non-crystalline InGaZnO4, Zn atom (bonded to 4 O; 2.71 Å from the defect) at interstitial H (charge -1; as a hydroxyl; nearest metals Ga at 2.3 Å, Ga at 2.4 Å, Ga at 2.7 Å, Zn at 2.7 Å and Zn at 2.7 Å)
functional: r2SCAN meta-GGA
remark: such values missed their lab check; a learned potential made the glass; the structure isn't a minimum in HSE06; it may ionize in a larger cell; metals trap two of the electrons, and in HSE06 such forms are almost never as stable as charge +1; includes a lasting rearrangement of the glass
quadrupole coupling C_Q of ⁶⁷Zn: 27.1 MHz
field-gradient asymmetry η: 0.56

amorphous oxide with a metal composition of In:Ga:Zn = 1:1:2, Zn atom (bonded to 4 O at 1.87 to 2.15 Å), defect-free, quenched sample 2
functional: r²SCAN with semicore states
remark: such values missed their lab check; a learned potential made the glass
quadrupole coupling C_Q of ⁶⁷Zn: -29.6 MHz

amorphous oxide with a metal composition of In:Ga:Zn = 2:1:3, Zn atom (bonded to 3 O; to 4 O without the defect; 2.41 Å from the defect) at an O vacancy holding one H (charge +1; as H on metal; the missing O was bonded to 1 In, 1 Ga and 2 Zn; nearest metals Ga at 1.8 Å, Zn at 2.0 Å, Zn at 2.4 Å, In at 2.6 Å and Zn at 3.5 Å)
functional: HSE06 on r²SCAN geometries
remark: such values missed their lab check; a learned potential made the glass
quadrupole coupling C_Q of ⁶⁷Zn: 53.3 MHz

amorphous In-Ga-Zn oxide (In:Ga:Zn = 4:2:3), Zn atom (bonded to 5 O at 1.92 to 2.25 Å), defect-free, quenched sample 6
functional: r²SCAN with semicore states
remark: such values missed their lab check; a learned potential made the glass
quadrupole coupling C_Q of ⁶⁷Zn: -16.8 MHz

amorphous oxide with a metal composition of In:Ga:Zn = 3:1:2, Zn atom (bonded to 4 O at 1.90 to 2.07 Å), defect-free, quenched sample 7
functional: LAK on r²SCAN geometries
remark: such values missed their lab check; a learned potential made the glass
quadrupole coupling C_Q of ⁶⁷Zn: 9.9 MHz

amorphous In-Zn oxide (In:Zn = 1:3), Zn atom (bonded to 5 O at 1.97 to 2.22 Å), defect-free, quenched sample 2
functional: LAK on r²SCAN geometries
remark: such values missed their lab check; a learned potential made the glass
quadrupole coupling C_Q of ⁶⁷Zn: 21.3 MHz

amorphous In-Ga-Zn oxide (In:Ga:Zn = 5:1:6), Zn atom (bonded to 4 O; 2.78 Å from the defect) at an O vacancy (charge 0; the missing O was bonded to 1 In, 1 Ga and 2 Zn; nearest metals Ga at 1.7 Å, In at 1.8 Å, Zn at 1.9 Å, Zn at 2.8 Å and Zn at 2.9 Å)
functional: LAK on r²SCAN geometries
remark: such values missed their lab check; a learned potential made the glass
quadrupole coupling C_Q of ⁶⁷Zn: 26.2 MHz

amorphous In-Zn mixed oxide with a molar In-to-Zn ratio of 1:1, Zn atom (bonded to 4 O at 1.87 to 2.09 Å), defect-free, quenched sample 3
functional: r²SCAN with semicore states
remark: such values missed their lab check; a learned potential made the glass
quadrupole coupling C_Q of ⁶⁷Zn: -25.9 MHz

amorphous oxide with a metal composition of In:Ga:Zn = 1:3:6, Zn atom (bonded to 5 O; 2.45 Å from the defect) at interstitial H (charge -1; as a hydroxyl; nearest metals Zn at 2.5 Å, Zn at 2.6 Å, Zn at 2.7 Å, Ga at 2.8 Å and Ga at 2.8 Å)
functional: r2SCAN meta-GGA
remark: such values missed their lab check; a learned potential made the glass; metals trap two of the electrons, and in HSE06 such forms are almost never as stable as charge +1
quadrupole coupling C_Q of ⁶⁷Zn: 11.8 MHz
field-gradient asymmetry η: 0.87

amorphous oxide with a metal composition of In:Ga:Zn = 2:1:1, Zn atom (bonded to 5 O; 2.59 Å from the defect) at interstitial H (charge -1; as a hydroxyl; nearest metals Ga at 2.4 Å, Zn at 2.6 Å, Ga at 2.6 Å, Ga at 2.6 Å and In at 2.9 Å)
functional: r2SCAN meta-GGA
remark: such values missed their lab check; a learned potential made the glass; the structure isn't a minimum in HSE06; metals trap two of the electrons, and in HSE06 such forms are almost never as stable as charge +1; includes a lasting rearrangement of the glass
quadrupole coupling C_Q of ⁶⁷Zn: -25.5 MHz
field-gradient asymmetry η: 0.63

amorphous Ga-Zn mixed oxide with a molar Ga-to-Zn ratio of 1:5, Zn atom (bonded to 4 O; 3.34 Å from the defect) at interstitial H (charge -1; as H on metal; nearest metals Zn at 1.6 Å, Zn at 1.8 Å, Zn at 1.9 Å, Zn at 3.3 Å and Zn at 3.4 Å)
functional: HSE06 on r²SCAN geometries
remark: such values missed their lab check; a learned potential made the glass; usually not the lowest form at this charge
quadrupole coupling C_Q of ⁶⁷Zn: 27.1 MHz

amorphous oxide with a metal composition of In:Ga:Zn = 1:1:4, Zn atom (bonded to 5 O at 1.92 to 2.38 Å), defect-free, quenched sample 2
functional: r2SCAN meta-GGA
remark: such values missed their lab check; a learned potential made the glass
quadrupole coupling C_Q of ⁶⁷Zn: -15.9 MHz
field-gradient asymmetry η: 0.88